Calculations on the cubic GaN (110)/trigonal SrMg₂Sb₂ (0001) interface with r2SCAN+rVV10 with HSE06 band edges yield a valence band step from SrMg₂Sb₂ to GaN of -1.67 eV and a conduction band step from SrMg₂Sb₂ to GaN of 0.03 eV.